DFT results

| Crystal | Space group | Case | Theory | Remark | Result |
|---|---|---|---|---|---|
| TaRuPtPd | #47 | neutral Ru antisite on the Ta site (RuTa), 32-atom supercell, referenced to the pure elements | BEEF-vdW | doubtful: it includes the strain energy of another functional's geometry | ΔE_f 3.09 eV |
| LaZnSi | #22 | - | r2SCAN | - | c33 178.3 GPa; c44 60.75 GPa; Poisson's ratio ν_H in the Hill approximation 0.202; longitudinal acoustic velocity (polycrystalline average) 5.221 km/s; shear sound speed (polycrystalline) 3.189 km/s; Debye temperature (elastic) 372.2 K |
| NbB2 (niobium diboride) | #194 | - | PET-OMAD-S (machine-learned potential) | - | volume per atom 9.7 Å3/atom |
| NbInS2 | #187 | - | MACE-MPA-0 (machine-learned potential) | - | volume per atom 21.5 Å3/atom |
| Mo3VSe4Te4 | #156 | - | BEEF-vdW | doubtful: the moment doesn't fit the electron count, so bands are partly filled on this k-mesh | theoretical electronic gap between occupied and empty levels 0.000 eV |
| scheelite-type yttrium orthovanadate | - | Cd at the vanadium position (Cd_{V}), 1 out of 4 | PBEsol | - | net μ_spin per cell 3 μB; maximum site-projected spin moment 0.486 μB |
| WMo3Cu2Al10 | Cmmm | neutral Al-on-Mo antisite (next to 12 Al), 32-atom cell | r2SCAN | - | average displacement of first-nearest-neighbor atoms away from the defect site 0.032 Å; maximum host-atom displacement Δr_max 0.094 Å |
| ScHfRhZn | F-43m | Ag substituting for Rh, 1 in 8 | MS-PBEl | doubtful: it includes the strain energy of another functional's geometry | substitutional energy 1.53 eV |